With r2SCAN + spin-orbit coupling, we obtain for calcioaravaipaite (AlCa₂F₉Pb) a r2SCAN gap with SOC of 5.77 eV.
With r2SCAN, we obtain for the 119Sn Mössbauer spectrum of Y3RhSn2 in Pnma an average Mössbauer isomer shift (IS) referenced to CaSnO₃ or SnO₂ of 1.76 mm/s.
Calculations on LaN₃W in Ama2 with r2SCAN yield a me* of 0.48 m0.
With r2SCAN+U+rVV10, we obtain for I₆TaV in P3̄1m a m(Ta) of -0.54 μB and a m(V) of 2.54 μB.